tetragonal CaLa2Se4 (I-42d, tetragonal), iodine atom occupying a selenium lattice site, substituted fraction x = 1/16
functional: DFT (LDA)
substitution energy: 1.22 eV

AlB2-type hafnium diboride, cadmium atom occupying a hafnium lattice site, substituted fraction x = 1/8
functional: DFT (LDA)
remark: doubtful: it includes the strain energy of another functional's geometry
substitution energy: 6.18 eV

CdHg2Te3 (Pm), Tl substituting for Hg (site 3 of 4), 1 in 8
functional: DFT-r2SCAN
substitution energy: 0.41 eV

tetragonal MgTaPd6 (P4/mmm, tetragonal), indium atom occupying a magnesium lattice site, substituted fraction x = 1/4
functional: rev-vdW-DF2
remark: doubtful: it includes the strain energy of another functional's geometry
substitution energy: -0.10 eV

MgLa2CoC (P4/mmm), Fe substituting for Co, 1 in 6
functional: DFT-r2SCAN
substitution energy: 0.44 eV

hexagonal Y6NiSb2 (P-62m, hexagonal), tantalum atom occupying an yttrium lattice site (11-fold site), substituted fraction x = 1/18
functional: DFT-r2SCAN
remark: doubtful
substitution energy: 2.61 eV

monoclinic pentamolybdenum trisilicide (C2/c, monoclinic), hafnium atom occupying a molybdenum lattice site (15-fold site), substituted fraction x = 1/20
functional: DFT-PBEsol
substitution energy: -0.63 eV

tetragonal Y5Te (P4/mmm, tetragonal), phosphorus atom occupying a tellurium lattice site, substituted fraction x = 1/4
functional: DFT-r2SCAN
substitution energy: 0.34 eV

monoclinic Cu2InSeS2 (Cc, monoclinic), arsenic atom occupying a selenium lattice site, substituted fraction x = 1/6
functional: DFT-r2SCAN
substitution energy: 1.08 eV

monoclinic NbMoS3Se (Cm, monoclinic), bismuth atom occupying a selenium lattice site (next to 3 Mo), substituted fraction x = 1/6
functional: OFR2
remark: doubtful: it includes the strain energy of another functional's geometry
substitution energy: 1.92 eV

tetragonal TiNb3C2N2 (I4/mmm, tetragonal), molybdenum atom occupying a niobium lattice site (next to 2 C and 4 N), substituted fraction x = 1/12
functional: DFT-r2SCAN
substitution energy: 1.82 eV

tetragonal Y2CdSe4 (I41/amd, tetragonal), sulfur atom occupying a selenium lattice site, substituted fraction x = 1/16
functional: DFT-PBEsol
substitution energy: -0.33 eV

tetragonal MgAg2GeS4 (I-4, tetragonal), selenium atom occupying a sulfur lattice site, substituted fraction x = 1/16
functional: DFT-r2SCAN
substitution energy: 0.28 eV

monoclinic CaNi4Au8 (C2/m, monoclinic), platinum atom occupying a gold lattice site (14-fold site), substituted fraction x = 1/16
functional: DFT-r2SCAN
substitution energy: 0.03 eV

alpha-Zn3BPO7, selenium atom occupying an oxygen lattice site (site 1 of 9), substituted fraction x = 1/28
functional: GAM
remark: doubtful: it includes the strain energy of another functional's geometry
substitution energy: 3.71 eV

Co3NiSi8 (P4/mmm), Mn substituting for Co (site 1 of 2), 1 in 12
functional: DFT-HSE06
substitution energy: 2.99 eV

InAlPSb (P3m1), Bi substituting for Sb (next to 1 Al and 3 In), 1 in 18
functional: DFT-r2SCAN
substitution energy: 0.61 eV

trigonal TiMo3S4Se4 (P3m1, trigonal), chlorine atom occupying a sulfur lattice site (site 1 of 4), substituted fraction x = 1/16
functional: PET-OMat-S (machine-learned potential)
remark: doubtful: it includes the strain energy of another functional's geometry
substitution energy: 0.45 eV

tetragonal WPt6Cu (P4/mmm, tetragonal), palladium atom occupying a platinum lattice site (next to 4 Cu and 8 Pt), substituted fraction x = 1/24
functional: PET-OMat-S (machine-learned potential)
substitution energy: 0.01 eV

monoclinic Sb4Se3 (C2/m, monoclinic), phosphorus atom occupying a selenium lattice site (site 3 of 3), substituted fraction x = 1/18
functional: r2SCAN+D3(BJ)
substitution energy: 0.77 eV

Au5Sn (R32), Co substituting for Sn, 1 in 4
functional: DFT-PBEsol
remark: doubtful
substitution energy: 1.55 eV

double perovskite K2LiAlH6, sodium atom occupying a potassium lattice site, substituted fraction x = 1/8
functional: DFT-PBEsol
substitution energy: 0.42 eV

trigonal BaMgAsH (P3m1, trigonal), sulfur atom occupying an arsenic lattice site, substituted fraction x = 1/9
functional: DFT-HSE06
remark: doubtful: it includes the strain energy of another functional's geometry
substitution energy: 0.18 eV

triclinic bismuth orthotantalate (P-1, triclinic), niobium atom occupying a bismuth lattice site (site 1 of 2), substituted fraction x = 1/4
functional: r2SCAN+rVV10
substitution energy: -1.47 eV